First-principles data

## amorphous SiO2 with 4.1 F per nm², reaction F* + MoOCl4 → Cl* + MoOFCl3, 1.45 nm² cell, gas at 10 Pa
transition-state theory on rev-vdW-DF2//r2SCAN+rVV10 results
remark: this method missed its lab check on sticking probabilities; a higher saddle may lie on the way; one patch of a glass that a learned potential made; the slab has a lower form
log10(r_net / s⁻¹) per site at 150 °C, competing reactions neglected: -9.7
log10(r_net / s⁻¹) per site at 250 °C, competing reactions neglected: -8.0
log10(r_net / s⁻¹) per site at 350 °C, competing reactions neglected: -6.9
log10(r_net / s⁻¹) per site at 450 °C, competing reactions neglected: -6.0

## Ru(0001), with a full layer of H in fcc hollows, reaction RuCp2 → C10H9Ru* + H* (by C-H scission; RuCp2 = bis(cyclopentadienyl)ruthenium), 1.01 nm² cell
rev-vdW-DF2//r2SCAN+rVV10 results
remark: r2SCAN+rVV10 missed its lab check on barriers
activation energy Ea referenced to the adsorbed state: 1.46 eV
TS energy relative to separated reactants: 0.95 eV

## disordered RuO2 layer on Ru(0001), with 3.8 OH per nm² (a model of ruthenium's native oxide), reaction C4H9S* + H2 → BuSH + H* at a full inhibitor layer of butanethiol (bound by BuSH + OH* → C4H9S* + H2O; 3.8 per nm²), 1.57 nm² cell
r2SCAN+rVV10 results
remark: a structure isn't fully relaxed; its electronic state is in doubt; one patch of a glass that a learned potential made
H–S separation at the saddle point for the bond that forms: 1.94 Å
interatomic H–H distance at the TS for a bond that breaks: 1.02 Å
shorter of the two scissile sulfur–ruthenium bond distances at the transition state: 2.30 Å
sulfur–ruthenium distance in the transition state for the longer of the two such bonds broken in the reaction: 2.44 Å
lower bound for the imaginary normal-mode frequency of the first-order saddle point: 1147 cm^-1
ΔE_ZPE of the transition state with respect to the isolated reactants: 0.07 eV

## amorphous MoO3 with 4.1 OH/nm² (model of the native oxide on Mo), H2O adsorbed on a full inhibitor layer of bis(dimethylamino)dimethylsilane (bound by SiMe2(NMe2)2 + H* → SiC4H12N* + C2H7N; 2.0 per nm²), 1.46 nm² cell
transition-state theory on r2SCAN+rVV10 results
remark: this method missed its lab check on layers' densities and losses; one patch of a glass that a learned potential made
activation energy for molecular desorption from the Arrhenius equation at 250 °C: 0.78 eV
log10 of the pre-exponential factor for molecular desorption in s⁻¹ at 250 °C: 16.5
common logarithm of k_des in s⁻¹ for the molecularly adsorbed species leaving intact at 150 °C: 7.2
common logarithm of k_des in s⁻¹ for the molecularly adsorbed species leaving intact at 250 °C: 9.0
common logarithm of k_des in s⁻¹ for the molecularly adsorbed species leaving intact at 350 °C: 10.2
common logarithm of k_des in s⁻¹ for the molecularly adsorbed species leaving intact at 450 °C: 11.0

## bare (100) face of TiN, tricarbonyl(trimethylenemethane)ruthenium adsorbed on a full inhibitor layer of butanoic acid (bound by nPrCOOH → C4H7O2* + ½ H2; 5.6 per nm²), 1.78 nm² cell
transition-state theory on optB88-vdW//r2SCAN+rVV10 results
remark: not checked against measurements; its electronic state is in doubt; with estimated vibrations
common logarithm of k_des in s⁻¹ for the molecularly adsorbed species leaving intact at 150 °C: 11.7
common logarithm of k_des in s⁻¹ for the molecularly adsorbed species leaving intact at 250 °C: 12.8

## amorphous Si3N4, surface groups: 4.3 NH2/nm² + 4.3 NH/nm², bis(ethylcyclopentadienyl)ruthenium adsorbed on a full inhibitor layer of octylphosphonic acid (bound by OctPO3H2 + NH2* → PC8H18O3* + NH3; 4.3 per nm²), 1.16 nm² cell
optB88-vdW//r2SCAN+rVV10 results
remark: not checked against measurements; one patch of a glass that a learned potential made; the slab has a lower form
adsorption energy for molecular (undissociated) adsorption, negative if favorable: -0.82 eV

## pristine Mo(110), reaction [C6H6N]* + MoF6 → F* + [C6H6N]MoF5* at a full inhibitor layer of aniline (bound by aniline → C6H6N* + ½ H2; 2.6 per nm²), 1.54 nm² cell
rev-vdW-DF2//r2SCAN+rVV10 results
remark: not checked against measurements
TS energy relative to separated reactants: -0.85 eV
adsorbed-product state energy with respect to the isolated reactants: -1.21 eV

## (-111) facet of monoclinic HfO2 bearing 2.3 terminal and 2.3 bridging hydroxyl (OH) groups per square nanometer, tricarbonyl(2,3-dimethylbutadiene)ruthenium adsorbed, 1.31 nm² cell
transition-state theory on optB88-vdW//r2SCAN+rVV10 results
remark: not checked against measurements
activation energy for molecular desorption from the Arrhenius equation at 250 °C: 0.97 eV
common logarithm of k_des in s⁻¹ for the molecularly adsorbed species leaving intact at 150 °C: 7.3
common logarithm of k_des in s⁻¹ for the molecularly adsorbed species leaving intact at 250 °C: 9.5
common logarithm of k_des in s⁻¹ for the molecularly adsorbed species leaving intact at 350 °C: 11.0
common logarithm of k_des in s⁻¹ for the molecularly adsorbed species leaving intact at 450 °C: 12.1

## pristine Cu(111), reaction Hf(NMe2)4 → C8H23HfN4* + H* (by C-H scission; Hf(NMe2)4 = tetrakis(dimethylamido)hafnium) at a full inhibitor layer of butanoic acid (bound by nPrCOOH → C4H7O2* + ½ H2; 6.1 per nm²), 1.48 nm² cell, gas at 10 Pa
transition-state theory on r2SCAN+rVV10 results
remark: not checked against measurements; a surface atom is drawn up, over an unknown barrier; from a constrained structure, not a true saddle; with estimated vibrations
log10 of the pre-exponential factor for the reaction from the adsorbed state in s⁻¹ at 250 °C: 9.9
log10 of the first-order rate constant for reaction of the adsorbed species, in s⁻¹, at 250 °C: -28.5

## pristine W(110), bis(acetylacetonato)dioxomolybdenum adsorbed on a full inhibitor layer of butanethiol (bound by BuSH → C4H9S* + ½ H2; 6.1 per nm²), less one molecule per cell,, 1.48 nm² cell
transition-state theory on optB88-vdW//r2SCAN+rVV10 results
remark: not checked against measurements; the reference layer relaxed to a lower form; with estimated vibrations
activation energy for molecular desorption from the Arrhenius equation at 250 °C: 1.03 eV
common logarithm of k_des in s⁻¹ for the molecularly adsorbed species leaving intact at 150 °C: 6.3
common logarithm of k_des in s⁻¹ for the molecularly adsorbed species leaving intact at 250 °C: 8.7
common logarithm of k_des in s⁻¹ for the molecularly adsorbed species leaving intact at 350 °C: 10.2

## Cu2O(100) with 5.6 bridging OH per nm² (a model of copper's native oxide), carrying the product of Ru(cymene)(chd) → C16H21Ru* + H* (by C-H scission, and then H2O leaves to the gas, taking the surface's OH with it), reaction Ru(cymene)(C6H7)* + H2 → Ru(C6H7)(H2)* + cymene (with the co-reactant's H-H bond parted), 1.43 nm² cell, gas at 10 Pa
transition-state theory on HSE06-D3(BJ)//r2SCAN+rVV10 results
remark: not checked against measurements; a lower path may exist; from a constrained structure, not a true saddle; the precursor's own reaction is doubtful; with estimated vibrations
log10 of the reaction probability at 250 °C: -17.1

## amorphous Al2O3 with 7.2 OH per nm², reaction MoF6 → MoF5* + F* at a full inhibitor layer of ethanol (bound by EtOH + OH* → C2H5O* + H2O; 5.4 per nm²), 1.11 nm² cell
r2SCAN+rVV10 results
remark: not checked against measurements; one patch of a glass that a learned potential made; the slab has a lower form
ETS(inhibited) − ETS(uninhibited), each at its best site: 1.17 eV

## Si0.5Ge0.5(100)-(2×1) slab with one H adsorbed on each atom of the surface dimers, reaction Si-H* + HfCp(NMe2)3 → Si-Hf(C5H5)(NMe2)2* + HNMe2 (HfCp(NMe2)3 = (cyclopentadienyl)tris(dimethylamido)hafnium), 1.22 nm² cell
rev-vdW-DF2//r2SCAN+rVV10 results
remark: not checked against measurements; one random arrangement of the alloy
adsorbed-product state energy with respect to the isolated reactants: -0.51 eV
overall reaction energy, separated reactants to separated products: -0.15 eV
desorption energy E_des of the gas-phase product: 0.36 eV

## clean Ge(100)-p(2×2) with buckled dimers vs. amorphous SiO2 with 4.1 OH/nm², initial uptake of Si3H8 with no inhibitor, precursor at 10 Pa
transition-state theory on HSE06-D3(BJ)//r2SCAN+rVV10 (no better than guessing on published processes) results
remark: r2SCAN+rVV10 missed its lab check on sticking probabilities; first steps on ideal surfaces, not a film's selectivity; one patch of a glass that a learned potential made; the slab has a lower form; this approach missed its lab check on selectivity
log10 of the ratio of the uptake rate on bare Ge to that on SiO2 at 400 °C: 9.7
log10 of the ratio of the uptake rate on bare Ge to that on SiO2 at 500 °C: 8.0

## clean (001) surface of C54-TiSi2, reaction C5H13O2Si* + H2 → C5H14O2Si + H* at a full inhibitor layer of trimethoxy(propyl)silane (bound by Si(nPr)(OMe)3 → SiC5H13O2* + CH3O*; 1.3 per nm²), 1.57 nm² cell
RPBE//r2SCAN+rVV10 results
remark: r2SCAN+rVV10 missed its lab check on layers' densities and losses; the slab has a lower form
adsorbed-product state energy with respect to the isolated reactants: 0.22 eV
overall reaction energy, separated reactants to separated products: 0.09 eV
desorption energy E_des of the gas-phase product: -0.13 eV

## Ir(111) (bare) versus SiOCH, represented by methylated amorphous SiO2 with 2.8 Si–CH3 and 1.4 OH per nm², initial uptake of bis(ethylcyclopentadienyl)ruthenium with no inhibitor, precursor at 10 Pa
transition-state theory on rev-vdW-DF2//r2SCAN+rVV10 (no better than guessing on published processes) results
remark: this method missed its lab check on sticking probabilities; first steps on ideal surfaces, not a film's selectivity; one patch of a glass that a learned potential made; the limits are for a further step that takes 1 s or no time; the slab may have a lower form; this approach missed its lab check on selectivity; uptake on Ir(111) may be too high; uptake on SiOCH may be too high
lower limit of the common logarithm of the Ir(111)-to-SiOCH uptake-rate ratio at 150 °C: 19.1
log10(uptake rate on Ir(111) / uptake rate on SiOCH) at 150 °C, upper limit: 22.0

## hydroxylated (-111) surface of monoclinic ZrO2, with 4.5 bridging OH groups per nm², reaction O-H* + Ru(EtCp)(dmpd) → O-Ru(EtCp)* + Hdmpd (Ru(EtCp)(dmpd) = (2,4-dimethylpentadienyl)(ethylcyclopentadienyl)ruthenium), 1.33 nm² cell, gas at 10 Pa
transition-state theory on ωB97M-V//r2SCAN+rVV10 results
remark: r2SCAN+rVV10 missed its lab check on sticking probabilities
log10(r_net / s⁻¹) per site at 150 °C, competing reactions neglected: -6.4
log10(r_net / s⁻¹) per site at 250 °C, competing reactions neglected: -5.2
log10(r_net / s⁻¹) per site at 350 °C, competing reactions neglected: -4.3
log10(r_net / s⁻¹) per site at 450 °C, competing reactions neglected: -3.7

## hydroxylated wurtzite ZnO(0001), with 5.6 bridging OH per nm², reaction O-H* + MoCl5 → O-MoCl4* + HCl, 1.08 nm² cell
r2SCAN+rVV10 results
remark: the polar slab has an unscreened field
product-state length of the newly formed Mo–O bond: 1.68 Å

## pristine Co(0001), reaction CoCp(CO)2 → Co(C5H5)(CO)* + CO* (CoCp(CO)2 = dicarbonyl(cyclopentadienyl)cobalt), 0.84 nm² cell
optB88-vdW//r2SCAN+rVV10 results
remark: not checked against measurements
adsorbed-product state energy with respect to the isolated reactants: -2.74 eV

## bare (110) face of NiAl, reaction Hf(MeCp)2Me(OMe) → Hf(MeCp)2Me* + OMe* (Hf(MeCp)2Me(OMe) = methoxo(methyl)bis(methylcyclopentadienyl)hafnium), 0.92 nm² cell, gas at 10 Pa
transition-state theory on rev-vdW-DF2//r2SCAN+rVV10 results
remark: this method missed its lab check on sticking probabilities; a lower path may exist; crowded by its periodic images; the product can fall back, so it assumes a further step that takes 1 s; with estimated vibrations
log10(r_net / s⁻¹) per site at 150 °C, competing reactions neglected: -12.5
log10(r_net / s⁻¹) per site at 250 °C, competing reactions neglected: -13.4
log10(r_net / s⁻¹) per site at 350 °C, competing reactions neglected: -14.0
log10(r_net / s⁻¹) per site at 450 °C, competing reactions neglected: -14.4